Simulation summary

crystal & symmetry & system & theory & result \\
\hline
Ba2TaNb4O9 & P4/mmm & - & Eliashberg theory (on r2SCAN's linear response, with PBEsol's spin-orbit correction) & r2SCAN electronic specific heat coefficient γ, including any spin-orbit correction 6.25 mJ/(mol K²); anisotropic Eliashberg Tc with the r2SCAN functional (incl. SOC correction, if any) 1.8 K; electron-phonon coupling constant λ 0.22; isotropic Eliashberg Tc (r2SCAN, SOC-corrected where applicable) 0.0 K; λ⟨ω²⟩ (r2SCAN, with any SOC correction) 373 meV²; ω_log (r2SCAN, with any SOC correction) 32.5 meV \\
CaNi5Si2 & Immm & - & r2SCAN with the coupling to phonons & r2SCAN electronic specific heat coefficient γ, including any spin-orbit correction 12.65 mJ/(mol K²) \\
Sc2RuZn3 & P63/mmc & spin-orbit: if heavy & r2SCAN with the coupling to phonons & r2SCAN electronic specific heat coefficient γ, including any spin-orbit correction 16.62 mJ/(mol K²) \\
Pd3SnH & Pm-3m & - & Eliashberg theory (on r2SCAN's linear response, with PBEsol's spin-orbit correction) & r2SCAN electronic specific heat coefficient γ, including any spin-orbit correction 12.14 mJ/(mol K²); anisotropic Eliashberg Tc with the r2SCAN functional (incl. SOC correction, if any) 3.8 K; electron-phonon coupling constant λ 0.70; isotropic Eliashberg Tc (r2SCAN, SOC-corrected where applicable) 3.1 K; relative width of the superconducting gap distribution on the Fermi surface in r2SCAN, with any spin-orbit coupling correction 73 %; defect-free London length λL calculated with r2SCAN, including the spin-orbit correction if any 50 nm \\
MoB3 & R-3m & - & r2SCAN with the coupling to phonons & r2SCAN electronic specific heat coefficient γ, including any spin-orbit correction 1.33 mJ/(mol K²) \\
T2-phase Nb5GeB2 & - & spin-orbit: if heavy & r2SCAN with the coupling to phonons & r2SCAN electronic specific heat coefficient γ, including any spin-orbit correction 8.51 mJ/(mol K²) \\
TcSi & P213 & - & r2SCAN with the coupling to phonons & r2SCAN electronic specific heat coefficient γ, including any spin-orbit correction 4.76 mJ/(mol K²) \\
tetragonal WSi2 & I4/mmm & - & Eliashberg theory (on r2SCAN's linear response, with PBEsol's spin-orbit correction) & r2SCAN electronic specific heat coefficient γ, including any spin-orbit correction 0.48 mJ/(mol K²); anisotropic Eliashberg Tc with the r2SCAN functional (incl. SOC correction, if any) 0.0 K; r2SCAN electron-phonon coupling constant λ including any spin-orbit correction 0.08; isotropic Eliashberg Tc (r2SCAN, SOC-corrected where applicable) 0.0 K; λ⟨ω²⟩ 79.7 meV²; ω_log (r2SCAN, with any SOC correction) 24.5 meV \\
Ta3Ru4Cu & Pmmm & - & Eliashberg theory (on r2SCAN's linear response, with PBEsol's spin-orbit correction) & r2SCAN electronic specific heat coefficient γ, including any spin-orbit correction 6.37 mJ/(mol K²); anisotropic Eliashberg Tc with the r2SCAN functional (incl. SOC correction, if any) 0.0 K; electron-phonon coupling constant λ 0.23; isotropic Eliashberg Tc 0.0 K; λ⟨ω²⟩ (r2SCAN, with any SOC correction) 81 meV²; ω_log (r2SCAN, with any SOC correction) 16.6 meV \\